First-principles data

formula	space group	case	functional	result	measured
TiSiC₂	P3m1, No. 156	+4.5% uniaxial deformation along [11̄00]	GW (G₀W₀@PBE)	calculated smallest direct gap 1.556 eV	-
aluminum orthotantalate	P4̄m2, No. 115	-	GGA-PBE	density 7.492 g/cm³; mean distance to the nearest neighbour 1.913 Å; lattice constant a 3.405 Å; lattice constant c 5.199 Å; mean distance from the Al site to its 4 nearest neighbours 1.915 Å	AlTaO4 (alumotantite, Pbcn): density = 7.47 g/cm³
In₇N₅As₂	R3m, No. 160	-	GFN1-xTB (tight binding)	volume 19 Å³ per atom	-
Cd₄SSeTe₂	P3m1, No. 156	-	mBJ	calculated band gap 1.3 eV	-